## Pb₂ZnSeTe₂ (space group I4̄m2)
LAK results
hole effective mass (harmonic mean over directions): 0.579 m₀

## CsMgAgSe2 (space group Cmme)
HSE06 results
calculated bandgap energy: 3.1 eV